First-principles data

- Ca2BiSb2 (Immm, #71): r²SCAN+rVV10 distance between nearest antimony atoms 3.08 Å, first-neighbor distance r(Bi–Sb) 3.18 Å, first-neighbor distance r(Ca–Sb) 3.31 Å
- Hf3Ru2Pt (P4/mmm, #123): r²SCAN first-neighbor distance r(Hf–Ru) 2.80 Å, first-neighbor distance r(Hf–Pt) 2.87 Å